{"formula": "orthorhombic SnNbTi2", "sg": "#63", "xc": "HSE06", "formation energy per atom [eV/atom]": -0.37}
{"formula": "monoclinic Sr2SiGeO6", "sg": "#4", "xc": "MS0", "remark": "doubtful: it includes the strain energy of another functional's geometry", "formation energy per atom [eV/atom]": -2.80}
{"formula": "TaNb2Mo3Al2", "sg": "C2", "xc": "rVV10", "remark": "doubtful: it includes the strain energy of another functional's geometry", "formation energy per atom [eV/atom]": -0.19}
{"formula": "trigonal PtZrHfS6", "sg": "#156", "xc": "PET-OMAD-S+D3(BJ) (machine-learned potential)", "formation energy per atom [eV/atom]": -1.31}
{"formula": "monoclinic Pb2SnCa3Se6", "sg": "#12", "xc": "LDA", "remark": "doubtful: it includes the strain energy of another functional's geometry", "formation energy per atom [eV/atom]": -1.27}
{"formula": "tetragonal GaCo2Mg3", "sg": "#123", "xc": "LDA", "remark": "doubtful: it includes the strain energy of another functional's geometry", "formation energy per atom [eV/atom]": 0.12}
{"formula": "trigonal Ti2W2S7Se", "sg": "#156", "xc": "HSE06+D3(BJ)", "formation energy per atom [eV/atom]": -1.16}
{"formula": "tetragonal Cu2SrGeSi", "sg": "#107", "xc": "r2SCAN", "formation energy per atom [eV/atom]": -0.39}
{"formula": "hexagonal PdTiS2", "sg": "#187", "xc": "r2SCAN", "formation energy per atom [eV/atom]": -1.04}
{"formula": "hexagonal V2NbB6", "sg": "#191", "xc": "PET-OMAD-S (machine-learned potential)", "formation energy per atom [eV/atom]": -0.76}
{"formula": "orthorhombic Ag2GeSSe2", "sg": "#36", "xc": "rev-vdW-DF2", "remark": "doubtful: it includes the strain energy of another functional's geometry", "formation energy per atom [eV/atom]": -0.18}
{"formula": "tetragonal FeMgO2", "sg": "#123", "xc": "SOGGA", "formation energy per atom [eV/atom]": -1.76}